DFT results

[r²SCAN+rVV10] Ba2Zn2Sb2O [P63/mmc, no. 194], at 300 K: phonon frequency at which cumulative κ_lat reaches 50% of the total = 50 cm^-1, phonon frequency at which cumulative κ_lat reaches 90% of the total = 109 cm^-1
[r²SCAN+U and HSE06] SrW2O6 [C2/m, no. 12]: electronic contribution to the dielectric constant = 4.29, ε_0 − ε_∞ = 9.19, refraction index = 2.07, n_max − n_min = 0.553, optical reflectivity at photon energies below E_g = 0.122, electronic polarizability = 16.2 Å³ per formula unit
[r²SCAN + spin-orbit coupling] BeGeAsP [Cc, no. 9], free holes (remark: The undoped crystal's own electrons and holes change the coefficient by 10 μV/K or more up to 10¹⁸ per cm³ at 900 K, and the second set's often at heavier doping and lower temperature too. Those values hang on the gap, and on giving electrons and holes the same relaxation time. r2SCAN usually makes a gap too narrow. HSE06 gives these bands a gap of 1.33 eV): peak thermoelectric power factor per relaxation time at 300 K = 9.8 ×10¹⁰ W/(m K² s), peak thermoelectric power factor per relaxation time at 600 K = 34 ×10¹⁰ W/(m K² s), peak thermoelectric power factor per relaxation time at 900 K = 64 ×10¹⁰ W/(m K² s)
[r²SCAN] BiGaO3 [Pcca], at 300 K: median heat-carrier MFP = 14 nm, median group velocity of heat-carrying phonons = 2.0 km/s, median relaxation time τ of the heat carriers = 7.4 ps
[HSE06 + spin-orbit coupling] Ge4TeSe3 [R3m], holes: thermoelectric power at 300 K and a carrier density of 1e+18 cm⁻³ = 386 μV K⁻¹, thermoelectric power at 300 K and a carrier density of 1e+19 cm⁻³ = 220 μV K⁻¹, thermoelectric power at 300 K and a carrier density of 1e+20 cm⁻³ = 85 μV K⁻¹, thermoelectric power at 300 K and a carrier density of 1e+21 cm⁻³ = 36 μV K⁻¹
[r²SCAN+rVV10] Pt2SnO6 [C2/m, no. 12], at 300 K: median velocity of phonons carrying heat along the worst-conducting direction = 1.2 km/s, median lifetime of heat-carrying phonons along the direction of lowest thermal conductivity = 54 ps
[r²SCAN] Ta5Se2 [I4/mmm, no. 139]: unscreened plasma frequency = 3.6 eV, v_F,rms = 0.37 ×10⁶ m/s, logarithmic moment ω_ln of the Eliashberg function = 11 meV, ħω̄_2 = 14 meV, λ⟨ω²⟩ = 160 meV², phonon energy at 50% of the integrated e-ph coupling strength λ = 11 meV
[r²SCAN + spin-orbit coupling] FePSe [P21/c, no. 14], free holes (remark: The undoped crystal's own electrons and holes change the coefficient by 10 μV/K or more up to 10¹⁸ per cm³ at 300 K, up to 10²⁰ at 600 K and up to 10²⁰ at 900 K, and the second set's often at heavier doping and lower temperature too. Those values, of which some even have their sign reversed, hang on the gap, and on giving electrons and holes the same relaxation time. r2SCAN usually makes a gap too narrow. HSE06 gives these bands a gap of 0.94 eV): (S²σ/τ)_max at T = 300 K subject to abs(S) ≥ 100 μV/K = 5.1 ×10¹⁰ W/(m K² s)
[r²SCAN+U] BiCrO3 [C2/c, no. 15]: E_f = -1.85 eV per atom
[r²SCAN] ZrTiN2 [P4/mmm, no. 123]: Drude plasma frequency in the a direction = 7.7 eV, plasma frequency ω_p along c = 7.7 eV
[r²SCAN+rVV10] Sr4Te3Se [P2/c, no. 13], at 600 K: a-axis lattice thermal conductivity of a single 100 nm grain = 2.1 W/(m K), lattice thermal conductivity along the b axis within a single 100 nm grain = 2.0 W/(m K), intragrain lattice thermal conductivity along c for a grain size of 100 nm = 2.1 W/(m K)
[r²SCAN+rVV10] WTe2 [R3m], at 600 K: percentage ratio of third-order to harmonic forces under classical thermal sampling = 19, percent 4-phonon contribution to τ⁻¹ of heat-carrying phonons = 8, off-diagonal contribution to lattice thermal conductivity in percent = 0.00
[r²SCAN] AgZn2AlS4 [I-42m, no. 121] (remark: signs depend on the cell's orientation): purely electronic Pockels coefficient r41 = 1.00 pm/V, purely electronic Pockels coefficient r63 = 0.97 pm/V
[r²SCAN] KGaCr2O8 [C2/m, no. 12]: maximum polar LO phonon wavenumber = 1048 cm^-1
[r²SCAN+U] BaSr7MnTi7O24 [R3m, no. 160] (remark: without LO-TO splitting): highest Γ-point phonon frequency = 835 cm^-1
[r²SCAN+U] kutnahorite (CaMn(CO3)2): dν/dP of the highest-wavenumber mode = 5.3 cm-1/GPa, mode Grüneisen parameter γ of the highest optical phonon = 0.34, minimum Grüneisen coefficient of vibrational modes with wavenumbers of at least 50 cm-1 = -2.6, bulk modulus (K) = 91 GPa